Calculated properties

formula & symmetry & theory & ρ [g/cc] & decomposition energy (negative if stable) [meV per atom] & E$_{coh}$ [eV/atom] \\
\hline
Cu$_2$HfSe$_3$ & C2/m, #12 & r2SCAN+rVV10 & 7.35 & -1 & 4.69 \\